Calculated properties

Pu₂Rh₂In (P4/mbm) by r2SCAN meta-GGA => states at Fermi level with spin-orbit coupling 1.63 per eV per atom
Zr₂NbBi (P4/mmm) by r2SCAN meta-GGA => states at Fermi level with spin-orbit coupling 0.60 per eV per atom
Pd₂PtCu₅ (I4/mmm) by r2SCAN meta-GGA => states at Fermi level with spin-orbit coupling 0.35 per eV per atom
RhIrPt₂ (P4/nmm) by r2SCAN meta-GGA => states at Fermi level with spin-orbit coupling 1.18 per eV per atom, cohesive energy with spin-orbit coupling 5.50 eV/atom
NiAuSb (F-43m) by r2SCAN meta-GGA => states at Fermi level with spin-orbit coupling 0.53 per eV per atom
Ta₅Ru₆In (P2/m) by r2SCAN meta-GGA => states at Fermi level with spin-orbit coupling 0.65 per eV per atom
Sc3Ir2 (P-3m1) by r2SCAN meta-GGA => states at Fermi level with spin-orbit coupling 0.58 per eV per atom, cohesive energy with spin-orbit coupling 5.88 eV/atom
Ba₂MgIr₄Si₄ (Cmcm) by r2SCAN meta-GGA => states at Fermi level with spin-orbit coupling 0.46 per eV per atom